DFT results

Formula	Symmetry	System	Functional	Remark	Result
decomposition of Co(CO)₄* to Co(CO)₃* + CO* on CO-covered Co/Si-terminated CoSi(100) at 3.4 CO/nm²	-	surface cell area 1.17 nm²	rev-vdW-DF2	this method missed its lab check on clean surfaces' barriers; only an estimate, as no saddle converged	TS energy vs. gas-phase reactant -2.63 eV
Re(0001) (clean surface)	-	ordered monolayer of the phosphonic acid C4H11O3P (R-PO(OH)2 → RPO3H* + ½ H2, R = butyl), Γ = 4.36 molecules nm⁻², 2/cell	optB88-vdW on rev-vdW-DF2 geometries	not checked against measurements; noisy by about 0.05 eV	work function of the bare surface 5.26 eV
an O vacancy with added NH near the interface of orthorhombic Hf0.5Zr0.5O2(100) on amorphous Al2O3	-	0.7 Å into the amorphous Al2O3 from interface 1	HISS	one site in one model; the same calculation in HSE06 missed its lab check	(+2/+1) charge transition level above the VBM of orthorhombic Hf₀.₅Zr₀.₅O₂ 2.42 eV; (+1/0) charge transition level above the VBM of orthorhombic Hf₀.₅Zr₀.₅O₂ 2.62 eV
GaN	-	complex formed by boron incorporated on the gallium sublattice and lithium incorporated on the gallium sublattice, net spin moment: 1 μB for charge +1, 0 μB for charge 0, metastable defect configuration for charge +1	DD-r2SCAN	the same atoms are lower as another defect; such barriers missed their lab check, and real ones can be far lower	classical activation energy for electron capture at charge +1, from the CC diagram 1.53 eV
cubic Mo	Im3̄m	ledge along [010] on the (100)-oriented surface, no reconstruction, monolayer-high, from the (901) vicinal surface with 14.1 Å wide terraces	RPBE on rescaled PBEsol geometries	the same calculation in r2SCAN+rVV10 missed its lab check; not converged with the slab's thickness or the k-mesh	step formation energy E_step per unit cell along the step -6 meV; E_step per unit length -1.9 meV/Å
rutile TiO2	P42/mnm	Cu on Ti's site, net spin 5 μB at charge +2 and 4 μB at charge +1, in a metastable form at charge +1	hybrid DFT (HSE06)	the same atoms are lower as another defect; depends on the cell's size; the host also self-traps holes; from an extrapolated curve; such barriers missed their lab check, and real ones can be far lower	Eb,p (classical, CC diagram, q = +1 before capture) 0.14 eV; nonradiative hole capture barrier in the Marcus approximation, charge state +1 before capture 0.13 eV
adsorbate-free wurtzite-structure ZnO(101̄0)	-	ordered monolayer of the carboxylic acid C13H26O2 (R-COOH → RCOO* + H*, R = dodecyl, H* on a surface anion), Γ = 4.47 molecules nm⁻², 3/cell	rev-vdW-DF2	this kind of calculation missed its lab check	height of the monolayer's topmost atom above that of the uncoated surface, excluding hydrogen atoms 14.6 Å
H-Si(110) surface with each top Si atom singly terminated	-	etch step H2O2(g) → H2O (near the surface, with no covalent bond to it) + O (on the site's own Si and its neighbour H), with the surface's Si-H (the named bond) parted (the first reaction of H2O2 near the Si-H end group's bond of (*Si)(*SiH)2SiH), 1.25 nm² surface cell	transition-state theory on r2SCAN+rVV10	this method missed its lab check on barriers; another bond may react more easily	log10 reaction rate (s⁻¹ per free site, from gas, 1 Torr, 25 °C) -5.9; log10 reaction rate (s⁻¹ per free site, from gas, 1 Torr, 250 °C) -2.0; log10 reaction rate (s⁻¹ per free site, from gas, 1 Torr, 600 °C) 0.4; log10 of the elementary-step rate constant in s⁻¹ from the adsorbed state at T = 25 °C 0.0; log10 of the elementary-step rate constant in s⁻¹ from the adsorbed state at T = 250 °C 5.1